Simulation summary

DFT-PBEsol run on CoFeB [Ima2] finished: electronic DOS in a window of about ±0.2 eV centered on the Fermi energy = 0.737 states/eV per atom, degree of spin polarisation around EF = -24.87 %, maximum local spin moment = 1.943 μ_B
DFT-r2SCAN run on zinc-blende NNb finished: electronic DOS in a window of about ±0.2 eV centered on the Fermi energy = 0.650 states/eV per atom
DFT-PBE run on Al2CuNi [No. 10], -1% (001) biaxial strain finished: electronic DOS in a window of about ±0.2 eV centered on the Fermi energy = 0.354 states/eV per atom, ⟨vF⟩ = 6.786 10⁵ m/s
DFT (LDA) run on AgAu2In2 [No. 156], pressure: 6 GPa finished: electronic DOS in a window of about ±0.2 eV centered on the Fermi energy = 0.343 states/eV per atom